DFT results

Calculations on the recoil ejection of HfF from the surface of monoclinic HfO₂(1̄11) after fluorination to a coverage of 18.3 F/nm² (Hf at z_top − 2.23 Å (z_top = highest atom), HfF kicked as one unit along the outward normal with its shared ligands, bonded to the surface via 3 Hf-O, 3 Hf-F and 1 F-Hf, A = 1.31 nm², T = 0 K, 22.28 eV recoil, single trajectory, fragment = kicked atoms + ligands that went with them − any that came off) with r²SCAN molecular dynamics yield a m_sph of the departing fragment at t = 12.83 fs of 0.00 μ_B, a m_sph of the departing fragment at t = 23.14 fs of 0.00 μ_B, a m_sph of the departing fragment at t = 36.39 fs of 0.00 μ_B, a m_sph of the departing fragment at t = 50.23 fs of 0.00 μ_B, a m_sph of the departing fragment at t = 65.19 fs of 0.00 μ_B and a m_sph of the departing fragment at t = 82.41 fs of 0.00 μ_B.

Calculations on a surface O atom (bonded to H and 2 Zn; accepting an H bond from O; 0.3 Å above the adsorbate-free surface's top heavy atom) beside reacted HCl (split into Cl (on Zn) and H (on O)) on hydroxylated wurtzite ZnO(0001) (5.6 bridging OH/nm²) (coverage 0.92 × 10¹⁴ cm⁻²) with r²SCAN+rVV10 (remark: the slab has an unscreened polarization field; other products may be lower) yield an interatomic distance between bonded O and H atoms of 0.96 angstrom, a length of the shortest oxygen–zinc bond of 2.03 angstrom, a d_max(O–Zn) of 2.24 angstrom and a hydrogen-bond distance to the H of the donor O–H group of 1.62 angstrom.

Calculations on a vanadium substitutional on Si paired with a P substitutional on C in 4H-carborundum [P6₃mc] (4H polytype, charge 0, spin 1, on the quasi-cubic site of C and the quasi-cubic site of Si, about C3v symmetry, nucleus: Si with 3 C at 1.86 to 1.88 Å and 1 P at 2.15 Å, 3.72 Å from the atom with the most spin, mean of 3 alike) with DD-PBE0 on HSE06 geometries yield a spin-up minus spin-down electron count in the atom's Voronoi cell of 0.013 electrons.

Calculations on the elementary step MoOCl₄(ads) + H(ads) → MoOCl₃(ads) + HCl(ads) on tetragonal MoSi₂(112) (Si termination) precovered with 7.3 H nm⁻² (slab area 1.24 × 10⁻¹⁴ cm² per cell) with rev-vdW-DF2 (remark: the surface itself rearranges; the layer rearranges into a higher form than its reference, and a lower one may exist; the barrier may be too low, as DFT didn't follow the whole path; DFT didn't follow the whole path; further bonds break past the saddle) yield a TS Mo···Cl distance (bond cleavage) of 3.31 angstrom, a forming Cl-H bond distance at the TS of 1.34 angstrom, an imaginary frequency of the transition state (magnitude, rigid slab) of 62 cm-1, a Q_ads^TS (Bader, net) of -1.37 e and a ΔZPE‡ (forward) of -0.03 eV.

Calculations on the reaction Pb(OCH3)2* → Pb vacancy + Pb(OCH3)2(g) at a top Pb atom (originally bonded to 7 F) on PbF₂ (β polymorph), (111) surface (periodic surface cell, 1.35 nm² in area) with rev-vdW-DF2//r²SCAN+rVV10 (remark: not checked against measurements; may include a rearrangement of the surface; the vacancy's form may be peculiar to r2SCAN+rVV10) yield an E_des of the etch product of 2.55 eV.

With HSE06 on r²SCAN geometries, we obtain for an O atom (bonded to 3 In and 1 Zn; to 3 In without the defect; 3.32 Å from the defect) at interstitial H (charge -1; as H on metal; nearest metals In at 1.9 Å, In at 2.0 Å, Zn at 2.7 Å, In at 2.9 Å and In at 3.5 Å) in non-crystalline In-Zn oxide of metal composition In:Zn = 5:1 (remark: such values missed their lab check; a learned potential made the glass; usually not the lowest form at this charge; includes a lasting rearrangement of the glass) a C_Q(¹⁷O) of -3.34 MHz.

With r²SCAN with a full core hole, we obtain for a hydroxyl's O at interstitial H (charge +1) in non-crystalline Ga-Zn oxide of metal composition Ga:Zn = 1:1 (remark: such values missed their lab check; a learned potential made the glass; some sites include a lasting rearrangement of the glass) an average shift in the center of gravity of the O K-edge absorption relative to the same atom without the defect (9 sites with 1 Ga and 2 Zn nearest neighbors) of 0.84 eV and a site-matched ΔEc of the O K edge relative to the pristine host, averaged over 5 sites bonded to 3 Zn of 0.85 eV.

With r²SCAN, we obtain for the (Va_Al + N_O) complex in rhombohedral lanthanum aluminum oxide [R3̄c] (ground-state structure at each charge state q) (remark: not checked against measurements) a (2+/1+) level relative to the valence band maximum of 0.96 eV.

Calculations on the ligand transfer F* + AlCl(CH3)2 → CH3* + AlFCl(CH3), which hands CH3 to a top Si atom (originally bonded to 3 N and 1 F) on β-Si₃N₄(0001) at a coverage of 6.0 F nm⁻² plus 6.0 NH nm⁻² (periodic surface cell, 1.50 nm² in area) with rev-vdW-DF2//r²SCAN+rVV10 (remark: r2SCAN+rVV10 missed its lab check on barriers; a higher saddle may lie on the way) yield an activation energy from the adsorbed state of 1.73 eV, an energy of the TS referenced to the separated reactants of 0.98 eV, a reverse activation energy from the adsorbed products of 1.65 eV and an effective activation energy Ea,eff (largest uphill climb from any state to a later one, desorption included) of 1.73 eV.

Calculations on the elementary step BHF* + * → BH* + F* on Pt(111) with optB88-vdW//rev-vdW-DF2 (remark: not checked against measurements) yield a ΔE_rxn (species adsorbed separately) of 1.09 eV.

With one-shot HSE06 on r²SCAN+rVV10 orbitals and geometries, we obtain for a free-standing (101) slab of tetragonal (P42/nmc) ZrO₂ with 6 cation layers (hkl for a, b, c = 3.6, 3.6, 5.2 Å, (1×2) lateral supercell, no adsorbates, 2 La_Zr and 1 V_O in each 91 Å² surface cell, dopants in the first subsurface cation layer) (remark: the same calculation in r2SCAN+rVV10 missed its lab check; the doped film is only metastable with the dopants in the middle) a segregation energy relative to the film center (negative if favorable) of -0.720 eV per La.

Calculations on Pd_5/TaC(100) (clean surface) (no chemical reaction with the support) with GGA-PBEsol (remark: the same calculation in r2SCAN+rVV10 missed its lab check) yield an E_upright/heaped − E_flat of -0.02 eV.